First-principles data

compound; space group; method; bulk modulus K [GPa]
Ga4P2AsSb; P-42m; PET-OMAD-S (machine-learned potential); 66
Al4PAs2Sb; P-42m; PET-OMat-S (machine-learned potential); 64
NaGeP; P3m1; DFT-LDA; 44
MgNaAsO₄; I4̄; DFT (PBEsol); 45